HISS predicts that orthorhombic La₂YIrO₇ [Ama2] has a largest single-site spin moment (m_max) of 1.137 μB.